DFT results

Compound	Case	Theory	Remark	Result
Si(110), with one H on each top Si atom	etch step (*Si)Si(OH)3 + H2O2(g) → *Si(OH) + Si(OH)4(g) (H2O2 breaking the last Si-Si back bond; once the site has reacted with 2 H2O), 1.25 nm² cell	HSE06-D3(BJ)//r²SCAN+rVV10	its k-points omit Γ, so the gap may be too wide	computed gap of the thin slab with its surface states (before the step) 2.50 eV; highest occupied level of the slab (before the step, relative to vacuum) -5.47 eV; lowest unoccupied level of the slab (before the step, relative to vacuum) -2.96 eV; computed gap of the thin slab with its surface states (at the transition state) 2.25 eV
α-quartz SiO2(0001) with 9.7 F per nm²	etch step (*O)SiF3 + ClF3(g) → *OClF2 + SiF4(g) (ClF3 breaking the last Si-O back bond; once the site has reacted with 1 HF), 1.44 nm² cell	HSE06-D3(BJ)//r²SCAN+rVV10	one edge is a state of the slab's back; the saddle covers only a later part of the step	computed gap of the thin slab with its surface states (at the transition state) 4.96 eV
F/NH-terminated a-Si3N4 (4.3 F/nm², 4.3 NH/nm²)	etch step (*N)2SiF2 + ClF3(g) → (*N)SiF3 + *N(ClF2) (ClF3 breaking the Si-N back bond; once the site has reacted with 1 HF), at the Si that starts bonded to F at 1.58, F at 1.58, N at 1.72 and N at 1.74 Å, whose 1.72 Å bond breaks, 1.16 nm² cell	HSE06-D3(BJ)//r²SCAN+rVV10	its edge-sharing tetrahedra may be unusually reactive; one patch of a glass that a learned potential made; one site of one small amorphous model; the surface is metastable, as it has a lower form	computed gap of the thin slab with its surface states (with the products adsorbed) 4.36 eV
Ge(111):H (1 H per top Ge)	etch step (*Ge)SiI3 + HCl(g) → *GeH + SiI3Cl(g) (HCl breaking the last Si-Ge back bond), 1.25 nm² cell	HSE06-D3(BJ)//r²SCAN+rVV10	its k-points omit Γ, so the gap may be too wide	computed gap of the thin slab with its surface states (before the step) 1.82 eV; highest occupied level of the slab (before the step, relative to vacuum) -5.10 eV; lowest unoccupied level of the slab (before the step, relative to vacuum) -3.28 eV; computed gap of the thin slab with its surface states (at the transition state) 0.99 eV; computed gap of the thin slab with its surface states (after the step, with any gaseous product gone) 1.82 eV; highest occupied level of the slab (after the step, with any gaseous product gone, relative to vacuum) -4.86 eV